Task: estimate the r2SCAN+D3(BJ) result for BrF5 (Cmc21) (at 1.5 GPa).
Answer: cell volume per atom 13.6 Å³/atom

Q: What does rVV10 give for Li₂ThBr₆ (No. 162) (remark: doubtful)?
A: The CBM effective mass is 6.29 m0.

Task: estimate the PET-OMat-S+D3(BJ) (machine-learned potential) result for In2Al2PAs3 (Cm).
Answer: cell volume per atom 24.8 Å³/atom

Q: What does LDA give for PdCu₂ (No. 139)?
A: The DOS within ~0.2 eV of E_F is 0.264 states/eV per atom and the avg. Fermi velocity v_F is 8.941 10⁵ m/s.